Calculated properties

Ca2Ir2Ga in Immm / r2SCAN+rVV10 / elongation of the equilibrium shape: 1.1 / flatness of the equilibrium shape: 1.2 / share of the equilibrium shape on its main form of face: 31 % / mean surface energy of the equilibrium shape: 1.333 J/m² / formation energy of a 5 nm particle: -0.390 eV per atom / sphericity of the equilibrium shape: 0.94
L21 ScAu2In(331) / r2SCAN+rVV10 / work function: 4.40 eV
B2 CoGa in Pm-3m, cubic / DFT-PBEsol / density: 9.33 g/cm³ / energy above competing phases: -13 meV/atom / states at Fermi level: 0.61 per eV per atom
Rb2Bi3 in Immm, orthorhombic / DFT-r2SCAN / shear modulus: 11 GPa / Young's modulus: 29 GPa
In2SbTe in P4/mmm, tetragonal / r2SCAN+rVV10 / shear modulus: 29 GPa / Young's modulus: 75 GPa
Sc6N5 in C2/m, (021) surface / DFT (LDA) / surface energy: 2.14 J/m2
Sc7Ir2S2 in Imm2, orthorhombic / DFT-r2SCAN / shear modulus: 44 GPa / Young's modulus: 115 GPa
ordered Hf0.25Zr0.75 in P6_3/mmc, hexagonal / DFT-r2SCAN / volume: 23.2 Å³/atom
Ba2Si5N8 in Pmn2_1, orthorhombic, gap: HSE06, wavelength: 589, thickness: 500 / r2SCAN with independent particles and HSE06's gap, at long wavelengths / long-wave refractive index by independent particles: 2.09 / long-wave birefringence by independent particles: 0.015
Sb(TeO3)Cl in Pnma, orthorhombic, scheme: MBD-FI, parts: layers / HSE06+TS (on r2SCAN+D4's structures) / exfoliation energy in HSE06+TS: 28.3 meV/Å²
ilmenite-type MgSnO3 in R-3 / r2SCANh / net magnetic moment: 0.00 μB/atom
Hf11N12 in P-1, triclinic, P at an interstitial site (P_i) / DFT-r2SCAN / binding energy of one added P atom: -3.62 eV / volume that one added P atom takes up: 10.7 Å³ / change of the cell's net moment with one P atom added: 0.00 μB